| formula | case | theory | remark | core-level In 3d5/2 binding energy (from the vacuum level of the adsorbate-free surface, calibrated to one measured line) [eV] |
|---|---|---|---|---|
| bare amorphous InGaZnO4 | surface In atom (bonded to 4 O, and to Cl of the adsorbate; 1.2 Å below the adsorbate-free surface's top heavy atom) beside intact adsorbed ZrCl4, coverage 0.86 per nm² | PBEsol ΔSCF on r2SCAN+rVV10 geometries | its lab check passed, but had no case like this; one small patch, and a learned potential made the glass; its calibration, in a metal, may not carry over | 450.48 |